Compound  Case  Functional  Remark  Mean solute segregation energy relative to the most stable bulk Ru site (negative for binding) [eV]
sulfur-containing 70° asymmetric GB with boundary planes (10 -6 -4 1) and (8 -6 -2 -9) in hcp ruthenium  lowest arrangement found, 3.97 solute atoms per nm²  PBEsol  not checked against measurements; the solute changed the boundary's structure; a lower structure may exist  -3.21